DFT results

At the HSE level, RbScGaF7 (space group Amm2) shows a longest distance from Rb to its first shell of neighbours of 3.268 Å. At the r²SCAN level, RbRuS2 (space group C2/c) (at 4.5 GPa) shows a longest distance from Rb to its first shell of neighbours of 3.336 Å and a change in volume of -12.95 %.